monoclinic chromium gallium selenide (CrGaSe3) (space group P2_1/m, #11), 2D slab, thickness 1 layer
functional: r2SCAN+rVV10
electron affinity: 4.76 eV

FeCo4 (space group I4/m)
functional: PBEsol+DMFT
largest long-lived d-shell local moment in the paramagnetic state: 2.142 μ_B
highest instantaneous on-site magnetic moment of the d electrons: 2.519 μ_B

rhombohedral barium thorium antimonide (BaThSb2) (space group R-3m, #166), (11-20) surface plane, film 11.5 angstroms in thickness
functional: DFT (PBEsol)
surface energy γ: 0.89 J m⁻²

YHBrI (space group P-6m2), neutral Y vacancy (site 1 of 2), 32-atom cell
functional: rev-vdW-DF2
average outward relaxation of the first-neighbor shell around the defect: -0.657 angstrom
maximum host-atom displacement: 2.944 angstrom

tetragonal copper aluminum germanide (Cu9Al2Ge) (space group P4/mmm, #123)
functional: OFR2
density of electronic states g(E) within roughly 0.4 eV on either side of the Fermi level: 0.300 states/eV per atom

trigonal lithium zirconium manganese selenide (LiZrMn2Se6) (space group P-3m1, #164)
functional: r2SCAN+rVV10
density of electronic states g(E) within roughly 0.4 eV on either side of the Fermi level: 0.301 states/eV per atom
spin polarisation near the Fermi level: 90.74 %
highest spin moment of any atom: 3.778 μ_B

Cs2LiCrI6 (space group P-3m1)
functional: HSE06+SOC
theoretical largest eigenvalue gap in the neighborhood of the Fermi level: 1.756 eV
theoretical electronic gap between occupied and empty levels: 1.756 eV
highest spin moment of any atom: 3.258 μ_B
magnitude of the largest atomic orbital magnetic moment: 0.067 μ_B

Hf4VS9Te (space group P3m1)
functional: r2SCAN+D3(BJ)
density of electronic states g(E) within roughly 0.4 eV on either side of the Fermi level: 0.185 states/eV per atom
spin polarisation near the Fermi level: 57.33 %
highest spin moment of any atom: 1.505 μ_B

orthorhombic gallium aluminum phosphide (GaAl2P3) (space group Cmc2_1, #36), (110) surface plane, film 7.6 angstroms in thickness
functional: rMGGAC
remark: doubtful: the run may have ended in a false, metastable or unconverged electronic or spin state
electron affinity: 3.65 eV

LiFeHfTiO6 (space group R3)
functional: DFT (PBEsol)
elastic stiffness c44: 42.31 GPa
frequency of the highest optical mode at Γ in the computed cell: 703.0 1/cm
highest spin moment of any atom: 3.810 μ_B
enthalpy of mixing ΔH_mix from the R3 end members LiFeTi2O6 and LiFeHf2O6: -0.104 meV atom⁻¹
Poisson's ratio (Hill): 0.323
aggregate compressional wave velocity VP: 6.012 km/s

orthorhombic Cu7Zn2Ga2 intermetallic (space group Imm2, #44), (010) surface plane, film 10.8 angstroms in thickness
functional: DFT-LDA
work function: 4.55 eV

hexagonal lithium beryllium arsenide (LiBeAs) (space group P6_3mc, #186)
functional: HSE06 hybrid DFT
theoretical bandgap: 1.94 eV

Zr8ZnN4 (space group P-1), neutral Zr vacancy (site 2 of 2), 26-atom cell
functional: HSE06 hybrid DFT
density of electronic states g(E) within roughly 0.4 eV on either side of the Fermi level: 0.440 states/eV per atom

monoclinic CaBiO2Cl (space group P2_1/m, #11), (010) surface plane, film 8.2 angstroms in thickness
functional: DFT (PBEsol)
electron affinity: 2.66 eV

monoclinic SrCa2Cu9 intermetallic (space group C2/m, #12)
functional: r2SCAN meta-GGA
E_form: -0.07 eV/atom

tetragonal Mg5Hf3 intermetallic (space group P4/mmm, #123)
functional: r2SCAN meta-GGA
unit-cell edge length a: 3.095 angstrom
lattice constant c: 18.64 angstrom